MACE-MPA-0 (machine-learned potential) predicts that SnSi₄C₅ (No. 160) (+1.6% uniaxial strain along [0001]) has an average volume per atom of 12 Å³ per atom.